We ran a collision-limit estimate on CCSD(T)//PBE0-D3(BJ) on the gas-phase reaction Al(NHtBu)3 → Al(NHtBu)2 + NHtBu (remark: not checked against measurements) and found that its log10(k∞,max/s⁻¹) at 200 °C is -24.4, its log10(k∞,max/s⁻¹) at 300 °C is -16.4 and its log10(k∞,max/s⁻¹) at 400 °C is -10.8.

We ran a collision-limit estimate on ωB97M-V//PBE0-D3(BJ) on the gas-phase reaction Si(NEt2)(OMe)3 → Si(OMe)3 + NEt2 (remark: not checked against measurements) and found that its log10(k∞,max/s⁻¹) at 200 °C is -27.2, its log10(k∞,max/s⁻¹) at 300 °C is -18.9 and its log10(k∞,max/s⁻¹) at 400 °C is -13.1.